formula; space group; system; theory; remark; result
Ga₃AlN₄; #8; -; r2SCAN; -; enthalpy of formation -0.89 eV/atom
Heusler Co₂TiAl(111); #225; top layer Ti, then Co; r2SCAN; -; E_vac − EF 3.06 eV
bixbyite In2O3; Ia-3; F on O's site next to Ge on In's site; HSE06; -; net magnetic moment of the defect with charge +2 0 Bohr magnetons
Ni2Te; P-3m1; (0001) surface, ending in Te over Ni; r2SCAN+rVV10; -; "energy per unit area to cleave the crystal 29.7 meV Å⁻²; average surface stress (fxx + fyy)/2 (positive in tension) 0.1 N/m"
InAl₂As₃; #9; point defect As_{Al}, 4a site (0.0, 0.42, 1), most favorable growth conditions for the defect; r2SCAN+rVV10 with HSE06 band edges; -; "formation energy at the VBM for charge state +2 0.05 eV; formation energy at the VBM for charge state +1 0.65 eV; formation energy at the VBM for charge state 0 1.70 eV; formation energy at the VBM for charge state -1 3.63 eV; formation energy at the VBM for charge state -2 5.77 eV"
HfSnS₃; #62; vanadium at the hafnium position; r2SCAN+rVV10 with HSE06 band edges; -; emission bandwidth at 300 K for electron capture by a center of charge 0 0.30 eV
MgInBr₃(100); #62; top layer In, then Br, Br, Mg, In, Br, Br and Mg, from the bulk band edges; HSE06; -; electron affinity 2.47 eV
Ca2YW2O8(AsO4); I41/a; (116) surface, ending in O over O, O and O; r2SCAN; -; outward relaxation of surface O atoms relative to the slab center -0.01 Å
zinc-blende GaAs; F-43m; Te on As's site next to Zn on Ga's site; HSE06; shallow levels aren't counted; stable charge state for all Fermi levels in the gap 0 e
double perovskite Sr₂InTaO₆; -; point defect Li_{Sr}, Δμ at the growth limit of lowest defect ΔHf; r2SCAN with HSE06 band edges; -; E_form (EF at midgap) 0.38 eV
Nb₄Fe₂N(100); #227; top layer 4 Nb, then Nb; r2SCAN; -; E_vac − EF 3.86 eV
CuTiPSe₅; #2; point defect As_{Se}, atomic position 2i: 0.09, 0.08, 0.29; HSE06; further charges may be stable; "(+1/0) CTL above the VBM 0.46 eV; (+1/0) CTL below the CBM 0.47 eV"